DFT (r2SCAN) predicts that CoSbTe in P21/c, #14 has a formation energy of -0.18 eV/atom. r2SCAN+rVV10 gives the (150) facet of K2Ag(HF2)I2 in C2221, #20 a γ_surf of 0.25 J/m2. DFT (r2SCAN) predicts that Co3NiAlSi3 in P1, #1 has a mass per unit volume of 6.62 g/cm^3, a formation energy ΔEcp relative to the most competing phases of 20 meV per atom, a cohesive energy of 5.06 eV/atom and a total density of states (TDOS) at EF of 0.14 per eV per atom. DFT (r2SCAN) predicts that TaS2I2 in C2/m, #12 has a magnetization M of 0.00 μ_B/atom. DFT (r2SCAN) gives NbGe in P213, #198 a shear modulus of elasticity of 84 GPa and an elastic modulus (E) of 216 GPa. DFT (r2SCAN) gives ordered RuGe0.5Si0.5 in P21, #4 a magnetization M of 0.00 μ_B/atom. hybrid DFT (HSE06) gives CsNdTe2 in R-3m, #166 (remark: 4f levels left out) a calculated bandgap of 1.95 eV. r2SCAN+rVV10 gives Bi23MoSe30S6 in Cm a formation energy of -0.35 eV/atom. r2SCAN+rVV10 predicts that RuOsTe4 in P21/c, #14 has a K0 of 135 GPa. r2SCAN+rVV10 gives TaCu3Po4 in P-43m a formation energy of -0.03 eV/atom. r2SCAN+rVV10 gives BaScN3 in Cmme, #67 a mass per unit volume of 4.79 g/cm^3, a formation energy ΔEcp relative to the most competing phases of 295 meV per atom and a cohesive energy of 5.23 eV/atom. DFT (r2SCAN) predicts that Ni9IrGe2 in Cmmm, #65 has an atomic volume of 11.3 Å3/atom.